Computed values

- Sr2Ti2P2OF2 [I4/mmm]: BLYP density of states within about 0.2 eV of the Fermi energy 0.455 states/eV per atom
- IrO2 [P42/mnm], +1.5% biaxial strain in the (001) plane, other dimensions held: MACE-MPA-0 (machine-learned potential) minimum optical phonon frequency ω_min at the Γ point (imaginary modes negative) 144.3 1/cm
- ZnPbTe2 [R-3m], under 3 GPa: PBEsol density of states within about 0.2 eV of the Fermi energy 0.231 states/eV per atom, mean Fermi speed 6.739 10⁵ m/s
- Al2TiLa3O9 [P4/mmm]: PBEsol a-axis length 3.822 angstrom, lattice constant c 11.47 angstrom, volumetric mass density 6.567 g/cc, avg. NN distance r_NN 2.048 angstrom
- Co2InSb [P-6m2]: PBE density of states within about 0.2 eV of the Fermi energy 0.812 states/eV per atom, mean Fermi speed 4.081 10⁵ m/s, electron spin polarization in an energy window around E_F -33.86 %, max. atomic spin moment m_s 0.886 μ_B, Drude ħω_p (rms average over x, y and z) 5.368 eV, in-plane Drude plasma frequency 5.970 eV
- ordered Mg0.5Zn0.5F2 [Cmmm], -1.6% [010] uniaxial strain: PET-MAD-S 1.6 (machine-learned potential) minimum optical phonon frequency ω_min at the Γ point (imaginary modes negative) 70.06 1/cm
- GeSi4C5 [Cm], +4.5% biaxial strain in the (100) plane, other dimensions held: PBE density of states within about 0.2 eV of the Fermi energy 0.089 states/eV per atom
- Pt3Al [Pm-3m], +1.6% biaxial strain in the (001) plane, other dimensions held: r²SCAN+rVV10 density of states within about 0.2 eV of the Fermi energy 0.683 states/eV per atom, mean Fermi speed 3.868 10⁵ m/s
- WMoN2 [P3m1], +3% biaxial strain in the (10-10) plane: PBE (remark: doubtful: the average over energy may be far from the value at the Fermi level itself, and can even change the other way) density of states within about 0.2 eV of the Fermi energy 0.670 states/eV per atom
- ordered ZrGe0.5Si0.5O4 [I-4]: PBE ΔH_f -2.86 eV/atom
- Ag2TaTi [P4/mmm]: PET-OMat-S (machine-learned potential) ΔH_f 0.22 eV/atom
- ordered In0.5Al0.5P0.5As0.5 [R3m]: MACE-MPA-0 (machine-learned potential) minimum optical phonon frequency ω_min at the Γ point (imaginary modes negative) 79.06 1/cm
- FeOsSb3As [Pm]: SevenNet-l3i5 (machine-learned potential) incompressibility 112 GPa
- Cd2MgS3 [P63mc]: HSE06@PBE theoretical bandgap 2.50 eV
- Ni5Lu [P6/mmm]: PBE net magnetic moment μ 0.26 μ_B/atom
- C2Si [P3m1]: GFN1-xTB (tight binding) (remark: without LO-TO splitting) ω_max(Γ) 1077 1/cm